Relaxed structures from a DFT study of a free-standing (0001) film of 8 cation layers cut from α (corundum, R-3c) Al2O3; indexed on a 4.8 × 4.8 × 13.0 Å cell, with 2 H2O taken up on each face per 20 Å² cell

They can include metastable forms, forms that only their symmetry keeps from distorting, and reference structures, such as a clean host or a free molecule. Many lattices were held, and may come from another functional. Learned potentials proposed many of the starting structures, and made any amorphous part.

A film (16 Al, 8 H and 28 O atoms), relaxed in r2SCAN+rVV10:
52
Lattice="4.7496 0 0 2.3748 4.1133 0 0 0 34.8" pbc="T T F"
H 3.547 1.037 6.995
H 2.735 2.419 7.085
H 1.066 0.485 7.232
O 2.73 1.465 7.329
O 0.241 0.023 7.472
H 3.377 1.592 8.906
Al 2.493 4.057 9.223
O 3.917 1.418 9.741
O 1.695 0.066 9.907
O 1.642 2.689 9.883
Al 4.806 2.797 10.739
Al 2.341 1.385 11.063
O 5.463 1.485 11.979
O 3.296 2.722 11.998
O 5.485 4.046 12.013
Al 2.377 4.111 12.84
Al 4.741 2.741 13.331
O 1.45 0.001 14.157
O 4.027 1.261 14.171
O 6.393 2.852 14.157
Al 2.374 1.372 14.997
Al 4.746 0.002 15.482
O 3.098 0.11 16.319
O 0.919 1.371 16.321
O 3.1 2.632 16.32
Al 4.748 2.742 17.161
Al 2.372 1.371 17.638
O 4.02 1.481 18.479
O 6.2 2.742 18.478
O 4.021 4.002 18.48
Al 2.373 4.111 19.316
Al 4.746 2.741 19.802
O 5.476 1.261 20.642
O 3.092 2.852 20.628
O 5.67 4.112 20.641
Al 2.378 1.372 21.468
Al 4.742 0.002 21.958
O 1.634 0.067 22.786
O 3.823 1.391 22.801
O 1.656 2.628 22.819
Al 4.778 2.728 23.736
Al 2.313 1.316 24.06
O 5.476 1.424 24.916
O 5.424 4.047 24.891
O 3.201 2.695 25.058
Al 4.625 0.056 25.577
H 3.741 2.521 25.893
O 6.876 4.091 27.328
O 4.387 2.649 27.472
H 6.05 3.629 27.567
H 4.382 1.695 27.715
H 3.57 3.077 27.805
